DFT results

HSE06 predicts that a thin (100)-oriented layer of Au₄Cu₅Zn (roughly 13 angstroms thick, using the ordered phase's crystallographic axes, outermost gold atoms replaced by mercury) has a computed band gap of 0.0 eV.

r2SCAN predicts that a (110)-oriented surface of Cs₂AgRhF₆ (space group No. 225) (film 9.3 angstroms in thickness) has a surface energy of 0.4 J/m2.

r2SCAN+SOC predicts that a (110)-oriented surface of ZrAg₂In (space group No. 225) (film 7.1 angstroms in thickness) has a mean density of states in a window of roughly ±0.2 eV centred on EF of 0.641 states/eV per atom.

r2SCAN gives a neutral N interstitial in SrCa3Zn8 (space group Cm) (36-atom cell, from the pure elements) a formation energy of -0.3 eV.

HSE06 predicts that a C dopant on an O site (C_O) (next to 3 Al) in calcium titanate-type MgAl₂O₄ (1 out of 24) has a computed max. energy gap near EF of 2.403 eV, a computed E_LUMO − E_HOMO of 2.403 eV, a total spin magnetic moment of the cell of 2 μ_B and a maximum atom-resolved spin moment of 1.065 μ_B.

SevenNet-l3i5 (machine-learned potential) predicts that a neutral As vacancy defect (Vac_As) in skutterudite LaOs₄As₁₂ (34-atom simulation cell, with respect to the elemental phases) has a formation energy of 2.4 eV.

LDA predicts that a sheet of 1T-CrTe2 (space group P-3m1) (1 layer) has a magnetic moment of 0.8 Bohr magnetons per atom.

MACE-MPA-0 (machine-learned potential) gives HfZrAs₂S₂ (space group No. 44) a lowest zone-centre optic mode frequency (negative when imaginary) of 92.32 cm⁻¹.